Q: What does MACE-MPA-0 (machine-learned potential) give for CaPd2GeSi (space group P4/nmm)?
A: The B0 is 92 GPa.

Q: What does SevenNet-l3i5+D3(BJ) (machine-learned potential) give for Sc2Sr2O5 (space group P4/mmm, no. 123)?
A: The B0 is 117 GPa.

Task: estimate the GGA-PBEsol result for Hf2SiGeO8 (space group I-4m2).
Answer: B0 225 GPa

Task: estimate the PET-MAD-S 1.6 (machine-learned potential) result for V2CS (space group P63/mmc).
Answer: B0 179 GPa

Task: estimate the PET-MAD-S 1.6 (machine-learned potential) result for Ag3ZrF7 (space group R3m).
Answer: B0 59 GPa

Task: estimate the MACE-MPA-0 (machine-learned potential) result for GdCa3NP2 (space group Immm, no. 71).
Answer: B0 66 GPa

Q: What does GGA-PBEsol give for ZnCu2Ni6 (space group Fmmm, no. 69)?
A: The B0 is 201 GPa.

Q: What does SevenNet-l3i5 (machine-learned potential) give for NbAlPb2O6 (space group Fm-3m, no. 225)?
A: The B0 is 169 GPa.

Q: What does r²SCAN give for Pd4PtFeMn4 (space group P4mm, no. 99) (in the Mn4FePtNi4 lattice)?
A: The B0 is 307 GPa.

Q: What does r²SCAN give for HgPbSrO2Cl2 (space group Cm, no. 8) (in the BaPbHgO2Cl2 lattice)?
A: The B0 is 25 GPa.

Q: What does GGA-PBEsol give for HfCa2S4 (space group Pbam, no. 55)?
A: The B0 is 63 GPa.

Task: estimate the GGA-PBEsol result for GaNi7 (space group I4/mmm, no. 139).
Answer: B0 220 GPa

Q: What does GGA-PBEsol give for PdIrSr (space group Imma, no. 74) (in the SrIrNi lattice)?
A: The B0 is 196 GPa.

Q: What does r²SCAN give for Pd2Ag2Ba2Sb3 (space group I-4m2, no. 119)?
A: The B0 is 58 GPa.

Task: estimate the GGA-PBEsol result for SnTe3 (space group P4/mmm, no. 123).
Answer: B0 52 GPa

Task: estimate the PET-OMat-S (machine-learned potential) result for Cu4AuCo (space group Pmmm, no. 47).
Answer: B0 146 GPa